DFT results

HSE06 on r2SCAN geometries gives an O atom (bonded to 3 Ga; 1.82 Å from the defect) at interstitial H (charge -1; as a hydroxyl; nearest metals Ga at 2.2 Å, Ga at 2.3 Å, Ga at 2.6 Å, Zn at 2.7 Å and Ga at 2.8 Å) in amorphous InGaZnO4 cooled from the melt at 270 K/ps (remark: such values missed their lab check; a learned potential made the glass; metals trap two of the electrons, and in HSE06 such forms are almost never as stable as charge +1; includes a lasting rearrangement of the glass) a NQCC C_Q for ¹⁷O of 4.44 MHz.